First-principles data

crystal; symmetry; case; method; remark; result
Hf2Si; I4/mcm; interstitial O; DFT (r2SCAN); not checked against measurements; "formation energy relative to the most stable O site in the extreme Hf-rich limit, where a native defect has zero formation energy 0.00 eV; formation energy relative to the most stable O site in the extreme Si-rich limit, where a native defect has zero formation energy 0.00 eV; formation energy relative to the most stable O site, at the midpoint of the chemical potential range 0.00 eV"
the gas-phase ion-pair formation e⁻ + BaO → Ba⁺ + O⁻ + e⁻; -; -; PBE0-D3(BJ)//ωB97X-D3(BJ); not checked against measurements; thermochemical onset at 0 K 9.46 eV
H2S on amorphous HfO2 with fluorine at 6.7 per nm²; -; 0.84 intact molecules per nm²; ωB97M-V//r2SCAN+rVV10; "not checked against measurements; one small patch, and a learned potential made the glass; the surface is metastable, as it has a lower form"; Ead (negative values indicate attraction to the surface) -0.82 eV
Sc-Ni compound Sc2Ni; Fd-3m, #227; r2SCAN lattice parameters and atomic positions; LAK; -; product of bulk resistivity and electron mean free path, ρ₀λ, for constant mean free path 29.3 ×10⁻¹⁶ Ω m²
strontium-doped ZrO2 in the polar Pca2_1 phase, Sr on 3.12% of cation sites with compensating V_O on 1.56% of O sites; -; in-plane cell vectors of the polar phase's (111) plane scaled by +2% biaxial strain, own orientation of lowest energy, one special quasi-random Zr31SrO63 cell; HSE06 on r2SCAN+rVV10 geometries; not checked against measurements; total energy difference with respect to the Pca2_1 ferroelectric film 0.0 meV per formula unit
non-crystalline AlF3; -; reaction Al* + F* + HBr(g) → AlBr* + HF(g) at a top Al atom (originally bonded to 5 F), surface area of 1.39 nm² per cell; ωB97M-V//r2SCAN+rVV10; "not checked against measurements; one site of one small amorphous model"; ΔE of ligand uptake 0.32 eV
the reaction Si2H6* + Cl* → SiH3SiH2* + HCl* on Ru/Si-terminated CsCl-type RuSi(110); -; -; r2SCAN+rVV10//rev-vdW-DF2; "the same calculation in rev-vdW-DF2 missed its lab check; an adsorbate has partly split; the top lies below the separated reactants or products"; ΔE‡ from the separately adsorbed reactants 0.86 eV
aqueous reaction Si(OH)3-OH + HF (Si-O bond cleavage); -; no further explicit waters, etchant at 1 mol/L, associative path; LC-ωPBE-D3(BJ)/SMD//B3LYP-D4; "this method missed its lab check; the change with temperature is unreliable"; log10 of the pseudo-first-order Eyring rate constant per bond in s⁻¹ at 80 °C and 1 mol/L etchant -2.3